Calculated properties

Zr$_{4}$CoN$_{2}$ (Cmcm) was studied in a learned potential, quasi-harmonic to first order, on a structure that the potential relaxed and DFT didn't, where its thermal expansion along c at 300 K by a learned potential equals 5.5 10⁻⁶/K.
Within a learned potential, quasi-harmonic to first order, on a structure that the potential relaxed and DFT didn't, orthorhombic zinc silicon nitride (Pna2$_{1}$) is found to have a thermal expansion along c at 300 K by a learned potential of 3.3 10⁻⁶/K.
Within a learned potential, quasi-harmonic to first order, on a structure that the potential relaxed and DFT didn't, ZnTi$_{4}$N$_{3}$ (Cmcm) is found to have a thermal expansion along c at 300 K by a learned potential of 6.9 10⁻⁶/K.
Within a learned potential, quasi-harmonic to first order, on a structure that the potential relaxed and DFT didn't, GaTi3N2 (P63/mmc) is found to have a thermal expansion along c at 300 K by a learned potential of 6.6 10⁻⁶/K.
Cu3SiS4 (I-42m) was studied in a learned potential, quasi-harmonic to first order, on a structure that the potential relaxed and DFT didn't, where its thermal expansion along c at 300 K by a learned potential equals 8.1 10⁻⁶/K.
CuBS$_{2}$ (I-42d) was studied in a learned potential, quasi-harmonic to first order, on a structure that the potential relaxed and DFT didn't, where its thermal expansion along c at 300 K by a learned potential equals -1.9 10⁻⁶/K.